Simulation summary

As7Lu2SbSc6 [Imm2] (uniaxially strained by +2% along [010]) was studied in DFT-r2SCAN, where its maximum first-shell bond length around antimony equals 2.910 Å and its average lateral strain equals -0.318 %.